First-principles data

r²SCAN+rVV10 predicts that the ML Bi2Se3/W (111) interface (remark: the sheet didn't stay whole) has an unrelaxed work of adhesion of 4.622 J/m^2, an interlayer distance of 1.688 Å, a contact work function of 4.265 eV and a VL shift on addition of the two-dimensional layer of 0.767 eV.
r²SCAN+rVV10 gives rhombohedral Ga2O3 (0001) covered by TiGe2 (010) a minimum distance across the interface d_min of 2.20 Å and an interfacial dipole of 0.37 eV.
r²SCAN+rVV10 with HSE06 band edges predicts that a Be2C (111)/RbLaSe2 (0001) heterostructure has a valence band lineup (film measured from the substrate) of -0.63 eV and a conduction band lineup (film measured from the substrate) of -1.59 eV.
r²SCAN+rVV10 gives R3c LiTaO3(11-20) on Fm-3m CaO(100) an ideal work of separation (W_sep) of 1.06 J/m^2, a minimum distance across the interface d_min of 1.85 Å and an interfacial dipole of 1.44 eV.